DFT-PBEsol gives YInSc2B2N6 [Cm, No. 8] (remark: doubtful) a hole eff. mass (directional harmonic avg.) of 0.759 mₑ. mBEEF gives Pb3ZnSTe3 [R3m, No. 160] a hole eff. mass (directional harmonic avg.) of 0.485 mₑ. DFT-r2SCAN gives Ca3GeO5 [P-43m, No. 215] a hole eff. mass (directional harmonic avg.) of 2.145 mₑ. r²SCAN-L gives LaBiO2Cl2 [P4mm, No. 99] (remark: doubtful) a hole eff. mass (directional harmonic avg.) of 1.874 mₑ. r²SCAN+D3(BJ) gives Ca4MgZnO6 [C2/m, No. 12] (remark: doubtful) a hole eff. mass (directional harmonic avg.) of 1.550 mₑ. SCAN+rVV10 gives Na2TeO4 (sodium tellurate) [I-42m, No. 121] (remark: doubtful) a hole eff. mass (directional harmonic avg.) of 6.555 mₑ. MS-PBEl gives Al5PSb4 [Imm2, No. 44] a hole eff. mass (directional harmonic avg.) of 0.313 mₑ. r²SCAN+SOC gives Zn2SnSiAs4 [I-42m] a hole eff. mass (directional harmonic avg.) of 0.086 mₑ. vdW-DF3-opt2 gives CsNaZn2Sb2 [P-3m1, No. 164] a hole eff. mass (directional harmonic avg.) of 0.088 mₑ. DFT-r2SCAN gives Cs3RbNa2P2 [P3m1, No. 156] a hole eff. mass (directional harmonic avg.) of 2.459 mₑ, a maximum phonon frequency at Γ (simulation cell) of 173.3 cm⁻¹ and a formation energy referenced to the P63/mmc phases of Rb2NaP and Cs2NaP of 3.712 meV/atom. TASK predicts that LiBaScSb2 [I-4m2] has a hole eff. mass (directional harmonic avg.) of 0.511 mₑ. BEEF-vdW predicts that Cs2SN2 [R-3m, No. 166] has a hole eff. mass (directional harmonic avg.) of 2.153 mₑ, a polycrystalline shear modulus in the Voigt-Reuss-Hill approximation of 7.26 GPa, a Young's modulus (Voigt–Reuss–Hill average) of 18.47 GPa, a C11 of 22.87 GPa and a C12 of 9.13 GPa. DFT-r2SCAN gives NbRhPb [F-43m, No. 216] (remark: doubtful) a hole eff. mass (directional harmonic avg.) of 0.448 mₑ. DFT (LDA) gives K4SiGeP4 [I222, No. 23] a hole eff. mass (directional harmonic avg.) of 0.820 mₑ. TM gives ScAsSSe3 [P1, No. 1] (remark: doubtful) a hole eff. mass (directional harmonic avg.) of 1.158 mₑ. DFT-r2SCAN predicts that Ag4ICl3 [Pm-3m] has a hole eff. mass (directional harmonic avg.) of 0.479 mₑ, a maximum phonon frequency at Γ (simulation cell) of 156.7 cm⁻¹ and a formation energy referenced to the Fm-3m phases of AgCl and AgI of 19.88 meV/atom. TASK predicts that RbMgCsF4 [I4mm] has a hole eff. mass (directional harmonic avg.) of 2.223 mₑ. DFT-PBEsol gives Rb4AuCl3 [Pm-3m, No. 221] a hole eff. mass (directional harmonic avg.) of 0.961 mₑ, a polycrystalline shear modulus in the Voigt-Reuss-Hill approximation of 7.47 GPa, a Young's modulus (Voigt–Reuss–Hill average) of 19.19 GPa, a C11 of 35.19 GPa and a C12 of 4.64 GPa. DFT (LDA) gives CoZnI3Br [P1, No. 1] (remark: doubtful: the gap is so narrow that the bands may be inverted) a hole eff. mass (directional harmonic avg.) of 5.097 mₑ. optPBE-vdW predicts that Sc3LuO6 [P3m1] has a hole eff. mass (directional harmonic avg.) of 0.903 mₑ. DFT-r2SCAN predicts that MgAg2SnSe4 [I-42m, No. 121] has a hole eff. mass (directional harmonic avg.) of 0.240 mₑ. DFT-r2SCAN gives LiTiIrSn [F-43m, No. 216] a hole eff. mass (directional harmonic avg.) of 0.770 mₑ. MS-PBEl predicts that KGaPo2 [I4/mcm, No. 140] has a hole eff. mass (directional harmonic avg.) of 0.509 mₑ. DFT-r2SCAN predicts that Sr2AuP [R3m, No. 160] (remark: doubtful) has a hole eff. mass (directional harmonic avg.) of 1.640 mₑ. DFT-PBEsol predicts that GaAlB2As4 [Amm2, No. 38] has a hole eff. mass (directional harmonic avg.) of 0.187 mₑ, a polycrystalline shear modulus in the Voigt-Reuss-Hill approximation of 64.25 GPa, a Young's modulus (Voigt–Reuss–Hill average) of 157.5 GPa, a VRH Poisson's ratio of 0.226 and an empirically predicted hardness H_V of 9.702 GPa. DFT-PBEsol gives Be2CuAlS4 [I-42m] (remark: doubtful) a hole eff. mass (directional harmonic avg.) of 0.686 mₑ. DFT-r2SCAN gives Cu2GeS3 [Cmc21] (remark: doubtful) a hole eff. mass (directional harmonic avg.) of 0.366 mₑ. DFT-PBEsol gives Sr6SeSTe4 [C2/m, No. 12] a hole eff. mass (directional harmonic avg.) of 0.371 mₑ, a polycrystalline shear modulus in the Voigt-Reuss-Hill approximation of 24.40 GPa, a Young's modulus (Voigt–Reuss–Hill average) of 60.66 GPa, a maximum phonon frequency at Γ (simulation cell) of 191.0 cm⁻¹, a formation energy referenced to the P-3m1 phases of Sr3SeTe2 and Sr3STe2 of 1.084 meV/atom and a VRH Poisson's ratio of 0.243. DFT-r2SCAN gives TlLiCd3O4 [Cm, No. 8] (remark: doubtful) a hole eff. mass (directional harmonic avg.) of 1.097 mₑ. DFT-PBEsol gives KNaS2O5 [P2_1/m, No. 11] (remark: doubtful) a hole eff. mass (directional harmonic avg.) of 9.100 mₑ. BEEF-vdW gives Mg2Cd4S5Se [Pmm2, No. 25] a hole eff. mass (directional harmonic avg.) of 0.519 mₑ. DFT-PBEsol gives ScInN2 [P4/nmm, No. 129] a hole eff. mass (directional harmonic avg.) of 0.479 mₑ, a polycrystalline shear modulus in the Voigt-Reuss-Hill approximation of 122.5 GPa, a Young's modulus (Voigt–Reuss–Hill average) of 303.8 GPa, a C11 of 376.1 GPa and a C12 of 79.64 GPa.